First-principles data

| Formula | Case | Method | Remark | Base-10 logarithm of the per-bond reaction rate in s⁻¹ under equilibrium with the gas phase (p = 1 bar, T = 400 °C) | Base-10 logarithm of the per-bond reaction rate in s⁻¹ under equilibrium with the gas phase (p = 1 bar, T = 900 °C) |
|---|---|---|---|---|---|
| a-La2Si2O7 | reaction Si-O + H2 → Si-H + H-O of one molecule with one Si-O bond, at one 1.61 Å bond picked as typical, with the attacked Si bonded to 4 O, and the leaving O to 1 Si and 2 La at angles of 95° and 139° to the bond | transition-state theory on r2SCAN+rVV10 | not checked against measurements; a learned potential made the glass; other bonds change too; the search is unsure in glasses with a metal; the attacked bond doesn't fully break; no tunnelling or back reaction | -13.2 | -4.8 |
| a-ZnSnO3 | reaction Zn-O + NH3 → Zn-NH2 + H-O of one molecule with one Zn-O bond, at one 1.92 Å bond picked for a low transition state, with the attacked Zn bonded to 4 O, and the leaving O to 2 Zn and 1 Sn at angles of 123° and 125° to the bond | transition-state theory on r2SCAN+rVV10 | not checked against measurements; a learned potential made the glass; other bonds change too; the search is unsure in glasses with a metal; rough, as the saddle's unstable mode wasn't resolved; the attacked bond doesn't fully break; no tunnelling or back reaction | -2.9 | 0.2 |
| H12Si108 model of a-Si:H with 10% H | reaction Si-H + H2S → Si-SH + H2 of one molecule with one Si-H bond, at one 1.5 Å bond picked for a low product, with the attacked Si bonded to 1 H and 3 Si, and the leaving H to 1 Si | transition-state theory on r2SCAN+rVV10 | not checked against measurements; a learned potential made the glass; other bonds change too; some cells of the glass have a lower form; no tunnelling or back reaction | -5.8 | -0.8 |